Cs4HgP2 (No. 166) by DFT-PBEsol → volume 42.9 Å³/atom
LaZr2Ir2 (I4/mmm), (100) surface, 9.0 Å film by optB88-vdW (remark: doubtful: it includes the strain energy of another functional's geometry) → surface energy 1.75 J m⁻²
CdZn3S2Se2 (No. 115), N_S, 1 out of 8 by DFT-PBEsol → energy of substitution 3.17 eV
ZrPt7Ge2 (I4/mmm), (100) surface, 6.0 Å film by r2SCAN+D3(BJ) → work function 4.96 eV